DFT results

compound; space group; system; method; remark; result
AlZrTaO6; P42nm; -; r²SCAN+D3(BJ)-ATM; -; harmonic mean of the directional hole effective masses 1.946 m₀
Br1 Cs1 O4; I4_1/amd, tetragonal; -; r²SCAN; doubtful; harmonic mean of the directional hole effective masses 4.487 m₀
Be1 Cd1 S1 Se1; P3m1, trigonal; -; GGA-PBEsol; -; "harmonic mean of the directional hole effective masses 0.356 m₀; Hill shear modulus 25.47 GPa; Hill Young's modulus E_H 67.32 GPa; elastic tensor component C11 84.11 GPa; elastic tensor component C12 43.44 GPa"
Ge1 S4 Se4 Si3; P1, triclinic; -; r²SCAN+D3(BJ); doubtful; harmonic mean of the directional hole effective masses 1.957 m₀
Rb3LuF6; C2/m; -; GGA-PBEsol; doubtful; harmonic mean of the directional hole effective masses 8.636 m₀
As1 Ba1 O8 P1 Se1; Cm, monoclinic; -; SG4; doubtful; harmonic mean of the directional hole effective masses 3.021 m₀
Y3BiO4Se2; Amm2; -; r²SCAN+rVV10; -; "harmonic mean of the directional hole effective masses 0.676 m₀; mixing energy relative to Bi2O2Se and Y2O2Se in the I4/mmm structure 3.018 meV atom⁻¹"
Ge2O3; R-3; sheet, 2 layers; rev-vdW-DF2; -; harmonic mean of the directional hole effective masses 1.723 m₀
Pb2CdO2Cl2; C2/m; sheet, 2 layers; optB88-vdW; -; harmonic mean of the directional hole effective masses 1.830 m₀
GaAl2AsSb2; I-4m2; -; r²SCAN+D3(BJ)-ATM; -; harmonic mean of the directional hole effective masses 0.169 m₀
Ag1 Cd1 In1 Mg1 S4; Cm, monoclinic; -; r²SCAN; doubtful; harmonic mean of the directional hole effective masses 0.582 m₀
Ge1 In1 Te3; R-3, rhombohedral; -; TM; doubtful; harmonic mean of the directional hole effective masses 0.613 m₀
Se5 Ta1 V1; Pmn2_1, orthorhombic; -; vdW-DF3-opt2; -; harmonic mean of the directional hole effective masses 0.762 m₀
Cl2 O2 Pb2 Zn1; C2/m, monoclinic; -; LDA; -; harmonic mean of the directional hole effective masses 1.003 m₀
In3 La2 Se6 Y1; C2/m, monoclinic; -; r²SCAN; -; "harmonic mean of the directional hole effective masses 0.280 m₀; Hill shear modulus 20.04 GPa; Hill Young's modulus E_H 51.09 GPa; mixing energy relative to YInSe2 and LaInSe2 in the R-3m structure 3.908 meV atom⁻¹; polycrystalline Poisson's ratio ν (Hill average) 0.275; isotropic aggregate V_P 3.480 km/s"
As1 Se2; C2, monoclinic; -; r²SCAN+D3(BJ); -; harmonic mean of the directional hole effective masses 0.467 m₀